DFT results

Calculations on a Ni atom (bonded to 4 P) of gaseous tetrakis(trifluorophosphine)nickel (Ni(PF3)4) (molecule in isolation) with r2SCAN+rVV10 yield a length of the Ni–P bond of 2.07 Å.